{"formula": "near-interface V_Ga for SiO₂ on polar-face GaN", "case": "1.2 Å into the GaN from interface 2 (N-face (000-1) GaN against SiO₂), site bonded to 4 N", "xc": "DFT-HSE06", "remark": "one site in one model; the defect moves or rebonds away from this site", "total spin magnetisation in charge state -2 [μB]": 1, "smallest N-N interatomic distance across the vacant site (charge state -2) [Å]": 2.82, "largest atomic Hirshfeld spin population, on N, charge state -2 [μB]": 0.68}